Simulation summary

compound  space group  system  theory  remark  result
Ca-Mg-Sc-In compound CaMgScIn  F-43m  Hf atom occupying a Sc lattice site (Hf_Sc), site fraction 1/8  PBEsol  -  density of states within about 0.4 eV of the Fermi level 0.699 states/eV per atom
rubidium manganese sulfide (Rb2Mn3S4)  C2/m  neutral Rb interstitial (Rb_i), 36 atoms per supercell  r²SCAN  not the ground state  theoretical widest gap near the Fermi level 0.936 eV; theoretical gap between filled and empty levels 0.000 eV
silver thioaluminate (AgAlS2)  Pna21  (100) surface, t_film = 6.6 Å  HSE06  -  mean distance to the nearest neighbour 2.282 Å; distance between the film's outermost nuclei 3.895 Å; shortest distance between two atoms 2.221 Å
Nb5B2As  Fmmm  neutral Nb vacancy (14-fold site), 32-atom cell  r²SCAN  -  density of states within about 0.4 eV of the Fermi level 0.400 states/eV per atom
CuAg3Cd2Ge2S4Se4  C2  -  r²SCAN  -  hole mass (harmonic mean over directions) 0.268 m_e; energy of mixing from Cu2CdGeS2Se2 and Ag2CdGeS2Se2 in the Fmm2 structure 4.918 meV/atom
Ni-Cu-Ag compound Ni4CuAg2  Cmcm  -  MACE-MPA-0 (machine-learned potential)  -  bulk modulus 140 GPa
AuAg8In3  P3m1  Cd substituting for Ag (site 7 of 8), 1 in 32  r²SCAN  -  lattice constant a 3.052 Å; lattice constant c 28.17 Å; mean distance from the doped site to its 12 nearest neighbours 3.023 Å; change in volume per atom 0.510 %
In-Al compound In7Al  Fm-3m  Tl atom occupying an In lattice site (Tl_In) (next to 12 In), site fraction 1/28  PBEsol  doubtful  density of states within about 0.4 eV of the Fermi level 0.571 states/eV per atom
SbAt3  R-3  sheet, 1 layer  r2SCAN+D3(BJ)  -  electron affinity 3.90 eV
Co-Ni-Cu compound Co2NiCu3  P3m1  Ga atom occupying a Ni lattice site (Ga_Ni) (next to 6 Cu and 6 Ni), 16.7% Ga doping  PBEsol  -  density of states within about 0.4 eV of the Fermi level 0.838 states/eV per atom; spin polarisation near the Fermi level -52.35 %; net spin moment of the cell 20.79 μB; largest spin moment on one atom 1.656 μB
Ga4Al4AsSb7  Cm  -  r²SCAN  -  lattice constant a 14.29 Å; lattice constant b 4.318 Å; lattice constant c 14.92 Å
barium calcium fluoride (Ba4CaF10)  I4/m  neutral F vacancy (V_F) (7-fold site), supercell size: 30 atoms, reference: pure elements  SevenNet-l3i5 (machine-learned potential)  -  formation energy 5.31 eV
zirconium ruthenium silicide (Zr6RuSi2)  P-62m  -  PET-MAD-S 1.6 (machine-learned potential)  -  shear modulus (Hill average) 43.48 GPa; Young's modulus (Hill average) 115.5 GPa; elastic constant C11 163.8 GPa; elastic constant C12 75.54 GPa; elastic constant C13 98.57 GPa; elastic constant C33 134.5 GPa
Mg-Pt-Bi compound Mg3Pt12Bi  P4/mmm  neutral Mg vacancy (V_Mg) (site 2 of 2), 32 atoms per supercell  r2SCAN+D3(BJ)+SOC  -  density of states within about 0.4 eV of the Fermi level 0.696 states/eV per atom
hafnium niobium aluminum carbide (Hf4Nb2Al3C3)  C2/c  -  AM05  -  density of states within about 0.4 eV of the Fermi level 0.353 states/eV per atom
AgZnCdTlS4  I-4  -  SOGGA  -  formation energy -0.39 eV per atom